Computed values

## V_O with NH added, near the amorphous SiO2/amorphous InGaZnO4 interface, 3.3 Å deep in a-InGaZnO4, measured from interface 1
HISS results
remark: one site in one model; includes a wider rearrangement of the stack; a lower structure may be missing; the passivant doesn't stay bonded at the defect; an unsure charge correction; its depth differs with its charge; not checked against measurements
binding energy relative to an isolated NH radical (positive if bound) with the Fermi level at the valence band maximum of amorphous InGaZnO4: 9.52 eV
energy required to remove the bound NH as a free radical with the electron chemical potential at mid-gap of amorphous InGaZnO4: 2.49 eV

## an O vacancy with added NH near the interface of SiO2 on relaxed Si0.25Ge0.75(001), 0.0 Å into the amorphous SiO2 from interface 1
HSE06 results
remark: one site in one model; not checked against measurements
energy released on binding a free NH radical (positive if bound), charge 0 throughout: 5.15 eV
Eb(NH) relative to the isolated NH radical, Eb > 0 if bound, EF = EV of Si0.25Ge0.75: 5.15 eV
binding energy relative to an isolated NH radical (positive if bound), EF at the middle of the Si0.25Ge0.75 gap: 5.15 eV
NH binding energy (positive = bound), free-radical reference, Fermi level at the bottom of the Si0.25Ge0.75 conduction band: 5.15 eV

## O vacancy with added NH near the interface of SiO2 on the polar faces of GaN, amorphous SiO2 on GaN(0001) (Ga face), interface no. 1, 0.7 Å from the interface into the SiO2
HISS results
remark: one site in one model; not checked against measurements
energy released on binding a free NH radical (positive if bound), charge +2 throughout: 2.90 eV
energy released on binding a free NH radical (positive if bound), charge +1 throughout: 5.06 eV
energy released on binding a free NH radical (positive if bound), charge 0 throughout: 6.37 eV
Eb(NH) relative to the isolated NH radical, Eb > 0 if bound, EF = EV of GaN: 2.90 eV
binding energy relative to an isolated NH radical (positive if bound), EF at the middle of the GaN gap: 5.97 eV
NH binding energy (positive = bound), free-radical reference, Fermi level at the bottom of the GaN conduction band: 6.19 eV

## V_O with NH added, near the amorphous Al2O3/amorphous SiO2 interface, 1.2 Å deep in a-Al2O3, measured from interface 1
HISS results
remark: one site in one model; a nearby site is lower; a lower state of another sort isn't counted; includes a wider rearrangement of the stack; a lower structure may be missing; the passivant doesn't stay bonded at the defect; the defect moves or rebonds away from this site; an unsure charge correction; not checked against measurements
binding energy relative to an isolated NH radical (positive if bound) with the Fermi level at the valence band maximum of amorphous Al2O3: 4.49 eV

## an O vacancy with added NH near the interface of amorphous Al2O3 on amorphous InGaZnO4, 0.7 Å into the amorphous InGaZnO4 from interface 2
HSE06 results
remark: one site in one model; a lower structure may be missing; the passivant doesn't stay bonded at the defect; includes a wider rearrangement of the stack; an unsure charge correction; not checked against measurements
binding energy relative to an isolated NH radical (positive if bound) with the Fermi level at the valence band maximum of amorphous InGaZnO4: 6.46 eV

## Se vacancy with added NH near the interface of amorphous HfO2 on monolayer WSe2, 1.6 Å inside the WSe2 monolayer, measured from interface 1
HISS results
remark: one site in one model; not checked against measurements
energy released on binding a free NH radical (positive if bound), charge 0 throughout: 6.34 eV
energy released on binding a free NH radical (positive if bound), charge -1 throughout: 5.34 eV
binding energy (positive if bound) relative to a free NH radical (Fermi level at the VBM of monolayer WSe2): 6.34 eV
binding energy (positive if bound) relative to a free NH radical (Fermi level at mid-gap of monolayer WSe2): 6.34 eV

## O vacancy with added NH near the interface of Al2O3 on As-terminated In0.5Ga0.5As(001), a-Al2O3 region, 1.0 Å from interface 1 (top face of As-terminated In0.5Ga0.5As(001) facing Al2O3)
HSE06 results
remark: one site in one model; includes a wider rearrangement of the stack; not checked against measurements
energy released on binding a free NH radical (positive if bound), charge 0 throughout: 5.52 eV
Eb(NH) relative to the isolated NH radical, Eb > 0 if bound, EF = EV of In0.5Ga0.5As: 5.52 eV
binding energy relative to an isolated NH radical (positive if bound), EF at the middle of the In0.5Ga0.5As gap: 5.52 eV
NH binding energy (positive = bound), free-radical reference, Fermi level at the bottom of the In0.5Ga0.5As conduction band: 5.52 eV

## an O vacancy with added NH near the interface of amorphous Al2O3 on β-Ga2O3(-201), 1.1 Å into the amorphous Al2O3 from interface 1
r2SCAN results
remark: one site in one model; a lower structure may be missing; not checked against measurements
binding energy (positive if bound) relative to a free NH radical (Fermi level at mid-gap of β-Ga2O3): 4.97 eV

## regular As-As bond with added NH near the interface of Al2O3 on As-terminated GaAs(001), 1.0 Å below the upper Al2O3/As-terminated GaAs(001) interface (interface 1), in the GaAs
HSE06 results
remark: one site in one model; a lower structure may be missing; the passivant doesn't stay bonded at the defect; the defect moves or rebonds away from this site; not checked against measurements
energy released on binding a free NH radical (positive if bound), charge 0 throughout: 3.45 eV

## O vacancy with added NH near the interface of orthorhombic Hf0.5Zr0.5O2(100) on amorphous Al2O3, 0.7 Å deep in a-Al2O3, measured from interface 1
r2SCAN results
remark: one site in one model; a lower structure may be missing; not checked against measurements
energy released on binding a free NH radical (positive if bound), charge +2 throughout: 0.89 eV
binding energy (positive if bound) relative to a free NH radical (Fermi level at the VBM of orthorhombic Hf0.5Zr0.5O2): 0.89 eV
binding energy (positive if bound) relative to a free NH radical (Fermi level at mid-gap of orthorhombic Hf0.5Zr0.5O2): 3.24 eV